First-principles data

Ta₁₂Ni₁₁B₁₀(101̄2) [No. 187] (no spin) was studied in r2SCAN, where its surface energy per unit area equals 2.61 J m⁻².

In₃Zr₄SnTe₄ [No. 115] was studied in r2SCAN, where its calculated density equals 7.61 g/cc, its signed distance to the hull of all other phases (positive above) equals 27 meV atom⁻¹, its cohesive energy per atom equals 4.25 eV/atom and its DOS at the Fermi level equals 0.34 per eV per atom.

Within r2SCAN+rVV10 with HSE06 band edges, Fm-3m Li2Se(111) on Cmc21 Ag5SbS4(110) is found to have a valence-band edge of Li₂Se above that of Ag₅SbS₄ of 0.600 eV and a conduction-band edge of Li₂Se above that of Ag₅SbS₄ of 2.80 eV.

Within r2SCAN+rVV10 with HSE06 band edges, SnO₂(101) with a RbAgO(110) overlayer is found to have a valence-band edge of RbAgO above that of SnO₂ of 0.328 eV and a conduction-band edge of RbAgO above that of SnO₂ of 0.356 eV.

Within r2SCAN+rVV10 with HSE06 band edges, Si₃Ge(210) [diamond structure (310)] with a CdSiAs₂(110) overlayer is found to have a valence-band edge of CdSiAs₂ above that of Si₃Ge of -0.555 eV and a conduction-band edge of CdSiAs₂ above that of Si₃Ge of 0.0735 eV.

C2/m As2Te3(201) on Fm-3m SnF3(100) was studied in r2SCAN+rVV10 with HSE06 band edges, where its valence-band edge of As₂Te₃ above that of SnF₃ equals 2.41 eV and its conduction-band edge of As₂Te₃ above that of SnF₃ equals -0.897 eV.

Sb(0001)/B-type pentoxide-type Ta₂O₅(111) was studied in r2SCAN+rVV10 (remark: this method failed a lab check: a work of adhesion's change between two substrates), where its work of separation W_sep equals 0.320 J m⁻², its Wad (capped at 2γ_metal) equals 0.320 J m⁻² and its equilibrium contact angle equals 86.2 degrees.

Within r2SCAN+rVV10, BaPd(010) grown on Mo₂N(101) is found to have a work of separation W_sep of 1.69 J m⁻², a minimum distance across the interface d_min of 2.99 Å and a contact potential difference Φ(BaPd) − Φ(Mo₂N) of -1.85 eV.

Within r2SCAN+rVV10 with HSE06 band edges, AlP(110) with a SrBi₂O₄(100) overlayer is found to have a valence-band edge of SrBi₂O₄ above that of AlP of -1.35 eV and a conduction-band edge of SrBi₂O₄ above that of AlP of -0.0794 eV.

Ta₄NiP [No. 125] (partner: Cu(111)) was studied in r2SCAN, where its W_adh with Cu(111) (DFT, r²SCAN) equals 3.56 J m⁻² and its Wad/W_coh with Cu(111) (r2SCAN) equals 1.14.

Within r2SCAN+rVV10 with HSE06 band edges, monolayer WSe2 on HfN(100) (remark: this method failed a lab check: a barrier's change between two contacts, against spectra) is found to have an electron Schottky barrier of 0.494 eV and a hole Schottky barrier of 1.26 eV.

Within r2SCAN+rVV10 with HSE06 band edges, BeS(110) with a WSe₂(0001) overlayer, coincidence cell 2 is found to have a valence-band edge of WSe₂ above that of BeS of 1.92 eV and a conduction-band edge of WSe₂ above that of BeS of -0.741 eV.